## amorphous SiSe (atomic ratio Si:Se = 23:77)
r2SCAN+rVV10 results
remark: a learned potential made the glass; this method failed its lab check; its conductivities tend to be low
Allen-Feldman thermal conductivity (600 K): 0.144 W/(m K)

## amorphous Si–La–O–N (26.7 at.% Si, 14.4 at.% La, 26.5 at.% O and 32.4 at.% N)
r2SCAN+rVV10 results
remark: a learned potential made the glass; this method failed its lab check; its conductivities tend to be low
Allen-Feldman thermal conductivity (600 K): 0.868 W/(m K)